DFT results

PBEsol predicts that a neutral Sc interstitial in NaScPb2O6 (space group R3) (30-atom cell, from the pure elements) has an energy of formation of -5.85 eV.

HSE06 predicts that rhombohedral LiFeSn2O6 (space group R3, no. 146) has a calculated band-gap energy of 3.52 eV.

r2SCAN gives a neutral interstitial O atom in tetragonal Mg14YSc (space group P4/mmm, no. 123) (cell size N_atoms = 64) a D(E) averaged from about 0.4 eV below to about 0.4 eV above EF of 0.477 states/eV per atom.

PBEsol gives Ga at the Au position in rhombohedral Ba3Au2In7 (space group R-3m, no. 166) (doped with 25% gallium) a D(E) averaged from about 0.4 eV below to about 0.4 eV above EF of 0.458 states/eV per atom.

r2SCAN predicts that Pb substituting for Sn (7-fold site) in Pt3Sn4 (space group R-3m) (6.25% Pb) has a lattice constant a of 4.305 Å, a unit-cell parameter c of 28.04 Å, a ⟨dNN⟩ (dopant site, 7-fold coordination) of 2.950 Å and a per-atom volume change ΔV/V0 of 0.806 %.

HSE06 gives the (010) surface of Ni2AgSn (space group Ama2) (9.6 Å film) a calculated band-gap energy of 0.00 eV.

EAM (force field) gives the (110) surface of TaCo (space group Cmcm) (12.7 Å film) a surface energy γ of 2.11 J/m^2.

HSE06 predicts that a (010)-oriented surface of monoclinic BaIn4Sb2 (space group C2/m, no. 12) (slab thickness = 12.7 Å) has a D(E) averaged from about 0.2 eV below to about 0.2 eV above EF of 0.302 states/eV per atom.

PBEsol gives Pd at the Ag position (14-fold site) in trigonal Mg4Au2Ag3 (space group P-3m1, no. 164) (substitution level 1/12) a D(E) averaged from about 0.4 eV below to about 0.4 eV above EF of 0.281 states/eV per atom.

r2SCAN predicts that vanadium at the Cu position in 3R β-CuCNS (space group R3m, no. 160) (doped with 25% vanadium) has a total magnetic moment per cell of 4 μ_B.

HSE06 predicts that Zr at the Zn position in stannite Cu2ZnSnS4 (substitution level 1/4) has a calculated largest gap near EF of 0.376 eV and a calculated HOMO-LUMO gap of 0.000 eV.

HSE06 gives a (001)-oriented surface of monoclinic LaSeO3F (space group P21/m, no. 11) (slab thickness = 13.4 Å) an electron affinity χ of 0.90 eV.

PBEsol predicts that a (001)-oriented surface of cubic PbF3 (space group Fm-3m, no. 225) (slab thickness = 18.0 Å) has an electron affinity χ of 6.41 eV.

r2SCAN predicts that a (010)-oriented surface of monoclinic Zr8N2O (space group C2/m, no. 12) (slab thickness = 7.6 Å) has a mean NN distance of 2.169 Å, an extent of the slab's atomic coordinates along the surface normal of 7.042 Å and a closest atom–atom distance of 2.128 Å.

HLE16 predicts that the (001) surface of PbTe2 (space group Pa-3) (3.8 Å film) (remark: doubtful: the gap is so narrow that the bands may be crossed or inverted) has a calculated minimum direct band gap of 0.084 eV.

PBEsol gives a neutral Zn monovacancy (next to 8 Pd and 4 Zn) in monoclinic FePd6Zn5 (space group C2/m, no. 12) (cell size N_atoms = 24) a D(E) averaged from about 0.4 eV below to about 0.4 eV above EF of 0.427 states/eV per atom, a near-EF spin polarization of -44.22 %, a total magnetic moment per cell of 7.181 μ_B and a highest spin moment of any atom of 3.180 μ_B.

AM05 gives In at the Zn position (4-fold site) in tetragonal CaZn3Al (space group I4mm, no. 107) (substitution level 1/15) (remark: doubtful: it includes the strain energy of another functional's geometry) an energy of substitution of -0.17 eV.

PBEsol gives Sc at the Ta position in alpha-Ta2C (space group P-3m1, no. 164) (substitution level 1/18) an energy of substitution of 0.59 eV.

HSE06 gives a (11-20)-oriented surface of AlB2-type GdB2 (slab thickness = 4.9 Å) a calculated band-gap energy of 0.00 eV.

PET-OMat-S (machine-learned potential) gives a neutral vanadium-on-Pt antisite (site 3 of 4) in monoclinic VMoPt4Si6 (space group Pm, no. 6) (24 atoms per supercell, pure elements as reference) an energy of formation of 1.59 eV.

SOGGA11 gives a neutral Pd-on-Pt antisite in MgPtPdAg (space group Pmmm) (32-atom cell) a D(E) averaged from about 0.4 eV below to about 0.4 eV above EF of 0.412 states/eV per atom.

TASK gives tetragonal Cd2OS (space group I-42d, no. 122) a calculated band-gap energy of 1.50 eV.

r2SCAN gives the (001) surface of Hf2Ir (space group I4/mmm) (15.6 Å film) an electron work function of 4.37 eV.

PBEsol gives Ca3MgF8 (space group Pm-3m) a conduction-band effective mass of 0.59 mₑ.